DFT results

According to r²SCAN+D3(BJ)-ATM, Cu3Ti2 (space group I4/mmm) has a N(E) within ~0.4 eV of E_F of 0.633 states/eV per atom, a spin polarization near the Fermi level of 0.99 % and a highest spin moment of any atom of 0.513 Bohr magnetons.

At the r²SCAN+rVV10 level, neutral Sc on the Ga site (Sc_Ga) in GaNiCoSc (space group F-43m) (32-atom simulation cell) shows a N(E) within ~0.4 eV of E_F of 0.329 states/eV per atom, a spin polarization near the Fermi level of 54.90 %, a M_tot per cell of 8.059 Bohr magnetons and a highest spin moment of any atom of 1.202 Bohr magnetons.

At the optB86b-vdW level, Cl incorporated on the S sublattice (Cl_S) in Ti3S (space group Cmcm) (1 in every 6 substituted) shows a N(E) within ~0.4 eV of E_F of 0.847 states/eV per atom.

At the WC level, a neutral Si vacancy (4-fold site) in YAlSi2 (space group P-3m1) (32-atom cell) shows a N(E) within ~0.4 eV of E_F of 0.337 states/eV per atom.

According to PBEsol, the neutral C vacancy (V_C) (site 1 of 2) in CoTa6C3S6 (space group C2/m) (32-atom simulation cell) has a N(E) within ~0.4 eV of E_F of 0.431 states/eV per atom, a spin polarization near the Fermi level of 1.36 %, a M_tot per cell of 0.620 Bohr magnetons and a highest spin moment of any atom of 0.314 Bohr magnetons.

According to HSE03, C substituting for N (site 3 of 4) in HfTi5N6 (space group P4/mmm) (1 in 24) has a N(E) within ~0.4 eV of E_F of 0.331 states/eV per atom.

At the LDA level, a neutral interstitial C atom (C_i) in SnAlTi2 (space group P4/mmm) (32-atom simulation cell) shows a N(E) within ~0.4 eV of E_F of 0.763 states/eV per atom.

According to PBEsol, Zn4MoTi5 (space group P4/mmm) has a N(E) within ~0.4 eV of E_F of 0.830 states/eV per atom.